Calculated properties

Within DFT (r2SCAN), La4O4TeS (Cmmm) (+1.6% biaxial strain in the (100) plane) is found to have a longest La–neighbour distance in the first coordination sphere of 2.381 Å and an ε_⊥ (normal to the (100) plane) of -0.913 %. Within r2SCANh, zinc-blende CdTe (F-43m) is found to have a calculated electronic band gap of 1.64 eV. As measured, it has a band gap of 1.56 eV (0 K). wolframite-type gallium tantalate (P2/c, #13) (+2.4% (001) biaxial strain, out-of-plane dimension fixed) was studied in hybrid DFT (HSE06), where its calculated minimum direct band gap equals 5.254 eV, its ΔE vs. the undeformed cell equals 18.33 meV atom⁻¹ and its ⟨σ_∥⟩ (tension positive) equals 10.88 GPa. Ga4N3As (P3m1, #156) (ε_[1-100] = +1.5%, uniaxial) was studied in DFT (r2SCAN), where its average lateral strain equals -0.395 %.